First-principles data

r2SCAN+U run on cubic Sr4Fe3ReO12 (#229) finished: E_form = -2.44 eV atom⁻¹
r²SCAN run on tetragonal Ni2PtAl (#123) finished: E_form = -0.59 eV atom⁻¹